DFT results

compound & space group & case & method & remark & isotropic ¹¹B hyperfine coupling a [MHz] & axial ¹¹B hyperfine coupling b (A∥ = a + 2b) [MHz] & quadrupole coupling eQVzz/h of ¹¹B [MHz] & net spin on the atom (in its Voronoi cell) [electrons] \\
\hline
h-boron nitride & #194 & Be–Si defect pair (Be_B–Si_B), at the measured lattice, charge -1, spin 1/2, about C1 symmetry, nucleus: B with 3 N at 1.40 to 1.47 Å, 2.54 Å from the atom with the most spin & DD-PBE0 on HSE06 geometries & this charge is never the stable one & -1.26 & 1.24 & 3.76 & 0.012 \\